First-principles data

compound & space group & case & method & result \\
\hline
orthorhombic Sc$_6$Ni$_2$Cd & No. 71 & wavelength: 210, thickness: 10 & DFT-r2SCAN & smallest eigenvalue of the plasma frequency tensor 1.26 eV; ω$_p$,mid/ω$_p$,max (principal values) 1; spectral reflectance at 210 nm 36 %; plasmonic FOM (−Re ε/Im ε) at 210 nm 0.203; CIELAB L* 76; CIELAB a* 3 \\
Sm3NiSi2 & Pnma & wavelength: 633, thickness: 10 & DFT-PBEsol & smallest eigenvalue of the plasma frequency tensor 1.31 eV; ω$_p$,mid/ω$_p$,max (principal values) 0.82; spectral reflectance at 633 nm 51 %; plasmonic FOM (−Re ε/Im ε) at 633 nm 0.00; CIELAB L* 75; CIELAB a* 2 \\
Sr6BiO8 & Fm-3m & - & DFT-r2SCAN & smallest eigenvalue of the plasma frequency tensor 1.23 eV; ω$_p$,mid/ω$_p$,max (principal values) 1; solar absorptivity of a planar surface 89 %; daylight transmittance at a film thickness of 10 nm 92 %; plasmonic FOM (−Re ε/Im ε) at 633 nm 0.00; spectral reflectance at 633 nm 11 % \\
orthorhombic Sc$_4$PSe$_3$ & No. 65 & wavelength: 633, thickness: 10 & DFT-PBEsol & smallest eigenvalue of the plasma frequency tensor 3.50 eV; ω$_p$,mid/ω$_p$,max (principal values) 0.94; spectral reflectance at 633 nm 25 %; plasmonic FOM (−Re ε/Im ε) at 633 nm 0.00; CIELAB L* 57; CIELAB a* 0.00 \\